Simulation summary

When Rb3(AsF6)Cl2 (space group C2/m) is calculated with r2SCAN, the b-axis hole effective mass is 3.9 mₑ and the mh* (∥ c) is 4.8 mₑ.
We ran r²SCAN+U on Ba2CrMoO6 (space group I4/mmm) and found that its hole effective mass in the ab plane is 1.3 mₑ.
When Ac2H2SeS (space group P-3m1, No. 164) is calculated with r2SCAN, the hole effective mass in the ab plane is 1.7 mₑ and the mh* (∥ c) is 1.4 mₑ.
When Cu2O5P (space group Pnnm, No. 58) is calculated with r2SCAN, the mh* (∥ c) is 1.3 mₑ, the b-axis hole effective mass is 3.4 mₑ and the hole mass along the a-axis is 11 mₑ.
When ZrCu3Cs2F12 (space group P21/m, No. 11) is calculated with r2SCAN, the b-axis hole effective mass is 25 mₑ.
We ran r²SCAN+rVV10 on TbSm3K4Te8 (space group R-3m, No. 166) and found that its hole effective mass in the ab plane is 0.38 mₑ and its mh* (∥ c) is 2.1 mₑ.
When Ni(NH2SO3)2·4H2O (space group P-1) is calculated with r²SCAN+U+rVV10, the hole mass 15° off [1−1−1] is 5.6 mₑ and the hole mass 14° off [11−1] is 20 mₑ.
When RuSrTeO6 (space group P312, No. 149) is calculated with r2SCAN, the hole effective mass in the ab plane is 1.7 mₑ.
When KNa4Cl5 (space group R-3m) is calculated with r2SCAN, the hole effective mass in the ab plane is 5.6 mₑ and the mh* (∥ c) is 7.7 mₑ.
We ran r2SCAN on IrAgCaF6 (space group P-31c, No. 163) and found that its hole effective mass in the ab plane is 8.4 mₑ and its mh* (∥ c) is 6.9 mₑ.
When USr2O4 (space group Pbam, No. 55) is calculated with r²SCAN+U, the mh* (∥ c) is 4.5 mₑ.
We ran r²SCAN+U+rVV10 on V2GaCl6 (space group C2/m, No. 12) and found that its b-axis hole effective mass is 1.5 mₑ and its hole mass along the a-axis is 46 mₑ.
We ran r²SCAN+rVV10 on MgZn3Te4 (space group I-42m) and found that its hole effective mass in the ab plane is 0.59 mₑ and its mh* (∥ c) is 0.59 mₑ.
When GaCsGeO4 (space group P63, No. 173) is calculated with r2SCAN, the mh* (∥ c) is 2.5 mₑ.
When C24H20N4O4 (space group P-1, No. 2) is calculated with r²SCAN+rVV10, the hole effective mass at 13° from the c axis is 0.92 mₑ, the effective mass of holes at 14° to the ac-plane normal is 8.2 mₑ and the hole effective mass at 10 degrees from the direction perpendicular to the bc plane is 36 mₑ.
We ran r2SCAN on PdLiNaF5 (space group C2/c, No. 15) and found that its effective hole mass mh parallel to [101] is 0.79 mₑ.